| Formula | Symmetry | System | Functional | Bulk modulus [GPa] |
|---|---|---|---|---|
| triclinic Na₂Bi₂Al₃F₁₇ | P1̄, #2 | spin-restricted | r2SCAN+rVV10 | 48 |
| tetragonal LuW₄N | I4/mmm, #139 | - | r2SCAN meta-GGA | 271 |
| rhombohedral ScTaC₂ | R3̄m, #166 | - | DFT (PBE) | 233 |
| trigonal K₂ReF₆ | P3̄m1, #164 | - | r2SCAN+rVV10 | 39 |